First-principles data

r²SCAN gives Li/Si co-doped rocksalt GaN with 2.08% Li and 4.17% Si on the cation sites (stress-free, one quasi-random Ga45Si2LiN48 cell) (remark: the same calculation in HSE06 missed its lab check) a calculated E_gap (counting any defect levels) of 1.15 eV.
LAK on r2SCAN geometries predicts that an In atom (bonded to 5 O; 3.74 Å from the defect) at an O vacancy holding one H (charge +1; as H on metal; the missing O was bonded to 2 In and 2 Ga; nearest metals Ga at 1.8 Å, In at 2.2 Å, Ga at 2.3 Å, In at 2.4 Å and Ga at 3.4 Å) in amorphous In-Ga oxide (In:Ga = 2:1) (remark: such values missed their lab check, which had only other elements; a learned potential made the glass; the structure isn't a minimum in HSE06) has a ¹¹⁵In NQCC (C_Q) of 139 MHz.
binary-encounter-Bethe (BEB) theory on G0W0 levels//ωB97X-D3(BJ) predicts that gaseous GeH2(SMe2) (name: (dimethyl sulfide)dihydridogermanium) (remark: not checked against measurements) has a total electron-impact ionization cross section Q_ion(8 eV) of 0.0242 Å², a total electron-impact ionization cross section Q_ion(10 eV) of 0.793 Å², a total electron-impact ionization cross section Q_ion(12 eV) of 2.03 Å², a total electron-impact ionization cross section Q_ion(15 eV) of 4.04 Å², a total electron-impact ionization cross section Q_ion(20 eV) of 7.65 Å² and a total electron-impact ionization cross section Q_ion(30 eV) of 12.3 Å².
r²SCAN gives an O atom (bonded to 2 In and 1 Zn at 1.92 to 2.10 Å) in amorphous In-Ga-Zn oxide (In:Ga:Zn = 5:1:3) (defect-free, quenched sample 6) (remark: such values missed their lab check; a learned potential made the glass) a ¹⁷O quadrupole coupling C_Q (eQV_zz/h) of 3.97 MHz and an asymmetry parameter η of the electric field gradient tensor of 0.33.
binary-encounter-Bethe (BEB) theory on G0W0 levels//ωB97X-D3(BJ) gives gaseous GeMeBr3 (name: tribromo(methyl)germane) (remark: this method missed its lab check) a maximum total EI cross section of 19.0 Å².
r2SCAN-D4//ωB97X-D3(BJ) gives the gas-phase insertion pathway from RhH(CO)4 + SiCl2 to Rh(SiHCl2)(CO)4 (remark: the same calculation in ωB97M-V missed its lab check on activation energies) an activation enthalpy at 298 K relative to the separated reactants on the singlet surface of 36.7 kJ/mol.
HSE06 on r2SCAN geometries gives the 105 O atoms in amorphous oxide with a metal composition of In:Ga:Zn = 10:1:1 (defect-free, quenched sample 6) (remark: such values missed their lab check; a learned potential made the glass) an all-site mean magnitude of C_Q (e²qQ/h) for ¹⁷O of 3.23 MHz, a ⟨abs(C_Q)⟩ of ¹⁷O over the 36 sites with 3 metal–O bonds each of 4.52 MHz and a ⟨abs(C_Q)⟩ of ¹⁷O over the 69 sites with 4 metal–O bonds each of 2.56 MHz.
PBEsol with a finer k-mesh on r2SCAN+rVV10 geometries predicts that a short-circuited metal-insulator-metal stack of Pt(110), monoclinic P21/c Hf0.5Zr0.5O2(001) and Pt(110) (8 cation planes thick, ordered alloy, clamped to the polar phase's lattice, twofold axis a along the polar phase's long axis, fcc Pt strained to fit the film, abrupt single-domain model) (remark: not checked against measurements; the electrode is strained by up to 5.7%; an electrode reconstructed; an electrode reconstructed in the reference capacitor) has a relative energy E_rel (reference: same electrode/film/electrode stack with a polar film) of -40 meV per formula unit.